Simulation summary

We ran ωB97M-V/SMD//B3LYP-D4 with no outer waters on [Zn(CH4N2S)(H2O)5]²⁺ in aqueous solution (octahedral, singlet, ligand bound by 1 S; ligand, in any protonation state: thiourea) and found that its WBI(Zn–S_ligand) is 0.25, its minimum Zn–water Wiberg bond order is 0.09 and its largest Wiberg index between zinc and any aqua ligand is 0.10.